[r2SCAN] SnPbSr2Te4 in R-3m, no. 166, (01-18) facet: ionization energy = 4.52 eV
[r2SCAN] ScBaGe in I4/mmm, no. 139, (001) facet: ionization energy = 1.86 eV
[r2SCAN+rVV10] NdLaCs2Se4 in P2/m, no. 10, (111) facet (remark: 4f levels left out): ionization energy = 4.57 eV
[r2SCAN] BiBO3 in P21/c, (100) surface: ionization energy = 5.95 eV
[r2SCAN+rVV10] SnGeSe4 in I-4, no. 82, (110) facet: ionization energy = 5.82 eV
[r2SCAN] tetragonal zircon VBiO4 in I41/amd, no. 141, (100) facet: ionization energy = 7.67 eV
[r2SCAN] SrZr4N6 in Cmcm, (130) surface: ionization energy = 3.65 eV
[r2SCAN] Ge5TeS9 in P-4, no. 81, (100) facet: ionization energy = 5.76 eV